crystal & space group & theory & electron band mass [m_0] & measured \\
\hline
KCm(NH$_{2}$)$_{4}$ & C2/c, No. 15 & r2SCAN & 0.47 & - \\
MnLa$_{4}$Se$_{7}$ & Cm, No. 8 & r2SCAN+rVV10 & 0.68 & - \\
RbK2As & Fm-3m & r2SCAN+rVV10 & 0.18 & - \\
FrCmO$_{2}$ & P6$_{3}$/mmc, No. 194 & r2SCAN & 0.46 & - \\
ordered BaTe$_{0.5}$Se$_{0.5}$ & R3m, No. 160 & r2SCAN+rVV10 & 0.52 & - \\
vanadium dioxyfluoride & P1, No. 1 & r2SCAN & 3.60 & - \\
ordered BaSe$_{0.25}$S$_{0.75}$ & Cmmm, No. 65 & r2SCAN+rVV10 & 0.44 & - \\
triclinic tungsten trioxide & P$\bar{1}$, No. 2 & r2SCAN & 0.51 & WO3 (P21/c): electron mass 0.9 m_e (298 K, approximate value) \\
V$_{2}$BaSiO$_{8}$ & P$\bar{3}$, No. 147 & r2SCAN & 6.40 & - \\
K5PPo & P4/mmm & r2SCAN+rVV10 & 0.20 & - \\
MoMg$_{2}$CaN$_{4}$ & Pmn2$_{1}$, No. 31 & r2SCAN & 2.30 & - \\
CdTl$_{2}$GeBr$_{6}$ & R3, No. 146 & r2SCAN+rVV10 & 0.37 & - \\
Cs2S2O7 & C2/c & r2SCAN & 0.53 & - \\
In$_{3}$AsTe$_{3}$ & Cm, No. 8 & r2SCAN+rVV10 & 0.08 & - \\
Ni$_{2}$WC$_{8}$N$_{8}$ & I4/mcm, No. 140 & r2SCAN & 2.90 & - \\
ZrCrCuS$_{4}$ & P2, No. 3 & r2SCAN & 1.30 & - \\
Na$_{6}$O$_{5}$AsI & F$\bar{4}$3m, No. 216 & r2SCAN & 0.40 & - \\
arsenopyrite-type RuSbTe & P21/c & r2SCAN & 2.20 & - \\
InCdLiO$_{3}$ & P2$_{1}$/m, No. 11 & r2SCAN & 0.30 & - \\
C5H16Cl2O9P2Zn & P-1 & r2SCAN+rVV10 & 20.00 & - \\
AmKSiSe$_{4}$ & P2$_{1}$, No. 4 & r2SCAN+rVV10 & 6.40 & - \\
Tl4Dy3BiS8 & R-3m & r2SCAN+rVV10 & 0.40 & - \\
Li3SbO3 & I-43m & r2SCAN & 1.80 & - \\
C4H10I3NZr & P-1 & r2SCAN+rVV10 & 7.00 & - \\